* Li2Cd3SiAs4 in No. 121, start: r²SCAN: derived from G₀W₀@r2SCAN distance of the one-shot GW band gap from 0.8 eV 0.32 eV
* chalcopyrite zinc tin arsenide, start: r²SCAN: derived from G₀W₀@r2SCAN distance of the one-shot GW band gap from 0.8 eV 0.19 eV